First-principles data

According to r2SCAN, a neutral Te monovacancy (site 2 of 2) in ordered CdSe0.5Te0.5 (space group Cm) (32-atom cell, from the pure elements) has a defect formation energy of 2.6 eV.
According to r2SCAN, a neutral Si-on-Ru antisite in RuCo3Ge3Si (space group R3) (32-atom cell) (remark: doubtful) has a net spin moment of the cell of 1.602 μB.